First-principles data

compound & space group & case & observed & functional & result \\
\hline
CaTl2Br4 & C2/m & - & - & SevenNet-l3i5 (machine-learned potential) & bulk modulus 14 GPa \\
KAcSnPbSe4 & I-4m2 & - & - & TASK & calculated band gap 1.15 eV \\
BaCu$_2$Ga & R-3m & - & - & DFT-HSE06 & formation energy -0.25 eV per atom \\
Ca$_3$Nb$_2$O$_8$ & C2/m & - & - & DFT-PBEsol & volume 14.4 Å³ per atom \\
rhombohedral LaFeO3 & R-3c & - & LaFeO3 (Pnma): ordered moment = 4.6 μB (for Fe) & HSE12s & largest spin moment on one atom 4.297 μB \\
CaScTeSe & R3m & - & - & rev-vdW-DF2 & formation energy -1.63 eV per atom \\
VPt$_3$ & Pm-3m & [001] axis strained uniaxially by -3% & - & DFT-HSE06 & lowest optical phonon at the zone centre (negative if imaginary) 116.2 cm⁻¹ \\
Zr$_3$SSe$_5$ & P3m1 & - & - & HSE06+D3(BJ) & calculated band gap 0.69 eV \\